Calculated properties

rev-vdW-DF2 predicts that the neutral H interstitial (H(i)) in monoclinic Hf3Se6Te2Zr (P2/m, No. 10) (24-atom cell, from the pure elements) (remark: doubtful: it includes the strain energy of another functional's geometry) has a formation enthalpy of 0.77 eV.
LDA predicts that a neutral vacant Mg site (VMg) in tetragonal FrLiMgTe2 (I-4m2, No. 119) (25-atom cell) has a net spin magnetisation per cell of 1.916 μB and a maximum local spin moment of 0.187 μB.
GFN1-xTB (tight binding) predicts that tetragonal Al2AsP (P4/mmm, No. 123) has a VRH shear modulus G of 41.90 GPa, an E_Hill of 108.7 GPa, a stiffness matrix element C11 of 144.7 GPa, a stiffness matrix element C12 of 83.63 GPa, a stiffness matrix element C13 of 39.07 GPa and a stiffness matrix element C33 of 189.2 GPa.
SevenNet-l3i5 (machine-learned potential) predicts that the (010) surface of CuGeNO (Pmc21) (13.5 Å film) has a surface energy of 1.33 J m⁻².